Ru2IrO5 (space group C2/c) by DFT-r2SCAN -> volume 11 Å³ per atom
In2BiSb (space group P2/m) by HSE06 with spin-orbit coupling -> band gap by HSE06 with spin-orbit coupling 0.00 eV, inversion energy by HSE06 (negative if inverted) -0.04 eV
TaMoO4 (space group I4_1md) by DFT-HSE06 -> calculated least direct gap 1.76 eV, density 7.98 g/cm³, energy above competing phases 9 meV/atom
K3BaBi4MnFe7O20 (space group Pmm2) by DFT-r2SCAN -> net moment 0.0 μB per atom
Ni5CuSbSe2 (space group I-4m2) by DFT-r2SCAN -> net moment 0.0 μB per atom
TiMo3Sn2 (space group P4/mbm) by DFT-r2SCAN -> net moment 0.0 μB per atom
Pt4Si (space group C2/m) by DFT-r2SCAN -> net moment 0.0 μB per atom
FeAl4 (space group C2/m), spin polarization neglected by DFT-r2SCAN -> volume 15 Å³ per atom
CoPdZn2 (space group Fm-3m) by DFT-PBEsol (remark: the magnetic order is undecided) -> net moment 0.0 μB per atom
SrIr5Ge3 (space group Pnma) by DFT-r2SCAN -> net moment 0.0 μB per atom
ZrZn11 (space group Pm-3m) by DFT-r2SCAN -> net moment 0.0 μB per atom
Fe3Pt (space group Fm-3m) by DFT-r2SCAN -> calculated band gap 0.0 eV
HfTi8PbSi2C6 (space group P3m1) by DFT-r2SCAN -> volume 13 Å³ per atom
cubic perovskite strontium titanate by the RPA on formation and cohesion (on r2SCAN's orbitals) -> cohesive energy by the RPA 6.10 eV per atom
AgZn2InSe4 (space group I-42m) by r2SCAN+rVV10 -> density 5.59 g/cm³, energy above competing phases 15 meV/atom, cohesive energy 3.15 eV/atom
CrCoGa4 (space group P4/mmm) by DFT-r2SCAN -> bulk modulus 97 GPa